1. tetragonal CaFeNiAs$_2$(100) (I-4m2, No. 119), film thickness 6.0 Å: r2SCAN (remark: not the ground state) mean nearest-neighbour distance 2.449 angstrom, separation of the film's two opposite outermost atomic planes 4.412 angstrom, shortest nearest-neighbor distance 2.259 angstrom
2. tetragonal SrRu$_2$SiP(100) (I4mm, No. 107), film thickness 4.1 Å: r2SCAN mean nearest-neighbour distance 2.438 angstrom, separation of the film's two opposite outermost atomic planes 2.208 angstrom, shortest nearest-neighbor distance 2.237 angstrom